DFT results

Compound, System, Functional, Remark, Result
thermal atomic layer deposition of Al3Ti from sequential pulses of TiI4 and AlH3(N(CH3)3) on the Al-terminated Al3Ti(110) surface, "doses: 10 Pa for 2 s then 100 Pa for 10 s, with 5 s purges", a mean-field microkinetic model on r2SCAN+rVV10//rev-vdW-DF2 (worse than guessing on published processes), "this model missed its lab check; some by-products' volatility is assumed; saturation is unsure, as dense layers rebuild the surface; the cycles deposit an excess of the co-reactant's metal, off the film's composition, with solid AlN favoured; the amount may depend on the film's assumed reach; the co-reactant alone keeps depositing its own metal", net Al growth per cycle (300 °C) 1.2e+07 atoms/nm²; net Ti growth per cycle (300 °C) 2.2 atoms/nm²
"thermal ALD of NiAl on Al/Ni-terminated NiAl(110) from Ni(tmeda)Cl2, then Al(N(CH3)2)3, then H2", "doses: 10 Pa for 2 s then 100 Pa for 10 s then 100 Pa for 10 s, with 5 s purges, tmeda: tetramethylethylenediamine", a mean-field microkinetic model on rev-vdW-DF2 (worse than guessing on published processes), "this model missed its lab check; the model has no sink for the precursor's carbon, so any that stays limits growth; by-products leave only because the model's crowding weakens their binding; the cycles deposit an excess of the co-reactant's metal, off the film's composition; the amount may depend on the film's assumed reach; the co-reactant alone keeps depositing its own metal", net Al growth per cycle (400 °C) 720 atoms/nm²; net Ni growth per cycle (400 °C) 6.5 atoms/nm²
"thermal ALD of Al3Ta on Al-terminated Al3Ta(110) from TaBr5, then AlI3, then H2", "doses: 10 Pa for 2 s then 100 Pa for 10 s then 100 Pa for 10 s, with 5 s purges", a mean-field microkinetic model on r2SCAN+rVV10//rev-vdW-DF2 (worse than guessing on published processes), "this model missed its lab check; saturation is unsure, as dense layers rebuild the surface; no growth of Al3Ta; that may be false, as this functional puts deposition too far uphill; not yet steady", net Al growth per cycle (100 °C) -0.0051 atoms/nm²; net Ta growth per cycle (100 °C) 0.00 atoms/nm²
thermal atomic layer deposition of RuAl from Ru(CO)5 followed by Al(C2H5)3 on the Al-terminated RuAl(100) surface, "doses: 10 Pa for 2 s then 100 Pa for 10 s, with 5 s purges", a mean-field microkinetic model on r2SCAN+rVV10//rev-vdW-DF2 (worse than guessing on published processes), "this model missed its lab check; growth from the precursor alone may be false; the model has no sink for the precursor's carbon, so any that stays limits growth; no growth of RuAl, with solid C favoured; that may be false, as this functional puts deposition too far uphill; the co-reactant alone keeps depositing its own metal", net Al growth per cycle (200 °C) 0.00 atoms/nm²; net Ru growth per cycle (200 °C) 0.00 atoms/nm²
"thermally activated (plasma-free) ALD of IrAl on IrAl(110) exposing both Al and Ir, half-cycles in the order Ir(CH2CHCH2)(CO)3, Al(CH3)3", "doses: 10 Pa for 2 s then 100 Pa for 10 s, with 5 s purges", a mean-field microkinetic model on rev-vdW-DF2 (worse than guessing on published processes), "this model missed its lab check; growth from the precursor alone may be false; the model has no sink for the precursor's carbon, so any that stays limits growth; no growth of IrAl, with solid C favoured; that may be false, as this functional puts deposition too far uphill; the co-reactant alone keeps depositing its own metal", net Al growth per cycle (300 °C) 0.86 atoms/nm²; net Ir growth per cycle (300 °C) 0.087 atoms/nm²
"thermal ALD of Al3Sc on Al/Sc-terminated Al3Sc(111) from Sc(MeCp)3, then Al(C2H5)3", "doses: 10 Pa for 2 s then 100 Pa for 10 s, with 5 s purges", a mean-field microkinetic model on r2SCAN+rVV10//rev-vdW-DF2 (worse than guessing on published processes), "this model missed its lab check; growth from the precursor alone may be false; the precursor already loosens a ligand as it lands; the model has no sink for the precursor's carbon, so any that stays limits growth; no growth of Al3Sc, with solid C favoured; that may be false, as this functional puts deposition too far uphill", net Al growth per cycle (100 °C) 0.00 atoms/nm²; net Sc growth per cycle (100 °C) 0.00 atoms/nm²; net Al growth per cycle (200 °C) 0.00 atoms/nm²; net Sc growth per cycle (200 °C) 0.00 atoms/nm²; net Al growth per cycle (300 °C) 0.00 atoms/nm²; net Sc growth per cycle (300 °C) 0.00 atoms/nm²
"RhAl deposition on RhAl(110) (Al/Rh termination) by thermal ALD with successive [RhCl(CO)2]2, Al(CH3)2Cl and H2 exposures", "doses: 10 Pa for 2 s then 100 Pa for 10 s then 100 Pa for 10 s, with 5 s purges", a mean-field microkinetic model on rev-vdW-DF2 (worse than guessing on published processes), "this model missed its lab check; growth from the precursor alone may be false; the model has no sink for the precursor's carbon, so any that stays limits growth; unlimited, CVD-like growth from an endless supply of gas; the amount may depend on the film's assumed reach", net Al growth per cycle (400 °C) 270 atoms/nm²; net Rh growth per cycle (400 °C) 260 atoms/nm²
"thermal ALD of CuAl2 on Al-terminated θ-CuAl2(001) from [Cu(iPr-amd)]2, then AlCl3, then H2", "doses: 10 Pa for 2 s then 100 Pa for 10 s then 100 Pa for 10 s, with 5 s purges, iPr-amd: N,N'-diisopropylacetamidinate", a mean-field microkinetic model on rev-vdW-DF2 (worse than guessing on published processes), "this model missed its lab check; the precursor already loosens a ligand as it lands; the model has no sink for the precursor's carbon, so any that stays limits growth; saturation is unsure, as dense layers rebuild the surface; no growth of CuAl2, with solid C favoured; that may be false, as this functional puts deposition too far uphill", net Al growth per cycle (200 °C) 0.00 atoms/nm²; net Cu growth per cycle (200 °C) 0.00 atoms/nm²
thermally driven ALD of CoAl on CoAl(110) (Al/Co termination) with Co(Me-amd)2 in the first half-reaction and AlH(CH3)2 in the second, "doses: 10 Pa for 2 s then 100 Pa for 10 s, with 5 s purges, Me-amd: N,N'-dimethylacetamidinate", a mean-field microkinetic model on optB88-vdW//rev-vdW-DF2 (worse than guessing on published processes), "this model missed its lab check; the model has no sink for the precursor's carbon, so any that stays limits growth; no growth of CoAl, with solid C favoured; that may be false, as this functional puts deposition too far uphill; the co-reactant alone keeps depositing its own metal; not yet steady", net Al growth per cycle (200 °C) 0.75 atoms/nm²; net Co growth per cycle (200 °C) 0.00 atoms/nm²
"thermal ALD of TiAl on Al-terminated γ-TiAl(110) from Ti(N(CH3)2)3Cp, then AlCl3, then H2", "doses: 10 Pa for 2 s then 100 Pa for 10 s then 100 Pa for 10 s, with 5 s purges", a mean-field microkinetic model on optB88-vdW//rev-vdW-DF2 (worse than guessing on published processes), "this model missed its lab check; the model has no sink for the precursor's carbon, so any that stays limits growth; saturation is unsure, as dense layers rebuild the surface; no growth of TiAl, with solid TiC favoured; that may be false, as this functional puts deposition too far uphill; not yet steady", net Al growth per cycle (200 °C) -0.018 atoms/nm²; net Ti growth per cycle (200 °C) -0.018 atoms/nm²